{"formula": "tetragonal double perovskite Sr2ZnWO6(101) slab", "case": "top layer half a layer of Zn, then O", "xc": "r²SCAN", "vertical relaxation of surface zinc (negative towards the centre of the slab) [Å]": -0.61}
{"formula": "Sc0.75Bi0.25VO4", "sg": "I41/amd", "case": "random alloy", "xc": "HSE", "calculated energy gap [eV]": 3.8}
{"formula": "monoclinic (NH4)3Ga2(PO4)3(20-1) slab", "sg": "C2/c", "case": "top layer O, then O, O and 3 H, from the bulk band edges", "xc": "HSE", "ionization energy [eV]": 8.6}
{"formula": "Ag2Al2Te3S", "sg": "C2", "case": "(001) surface, ending in Te over Al and, on the other side, ending in Ag over Te", "xc": "r²SCAN+rVV10", "γ_avg [J m⁻²]": 0.48, "average of the principal surface stresses (mean of both faces, tension positive) [N/m]": 0.2}
{"formula": "ScAl3C3", "sg": "P63/mmc", "case": "(10-12) surface, ending in half a plane of C over Al, from the bulk band edges", "xc": "r²SCAN", "ionization energy [eV]": 4.3}
{"formula": "tetragonal Ta-Ru-Pt-Sn compound Ta2RuPtSn2", "sg": "I-42d", "case": "H_{i}", "xc": "HSE", "(+/−) level relative to the valence band maximum [eV]": 1.23, "(+/−) level's depth below the conduction band minimum [eV]": 0.22}
{"formula": "tetragonal AgIn2AsSe2(103) slab", "sg": "I-4m2", "case": "top layer half a layer of AsSe2, then AgIn2", "xc": "r²SCAN+rVV10", "γ_avg [J m⁻²]": 0.75, "average of the principal surface stresses (mean of both faces, tension positive) [N/m]": 0.4}
{"formula": "tetragonal SrAu3Ge (strontium gold germanide)", "sg": "P4/nmm", "case": "Sr vacancy hopping, path: the easiest", "xc": "r²SCAN on a learned potential's paths", "diffusion barrier [eV]": 1.38}